Computed values

With PBE, we obtain for a sheet of ZnPbO2 a lowest zone-centre optic mode frequency (negative when imaginary) of 129.7 cm-1.